Computed values

Q: What does revPBE give for C1 Hf1 Mo1 (space group No. 156)?
A: The formation enthalpy is -0.45 eV atom⁻¹.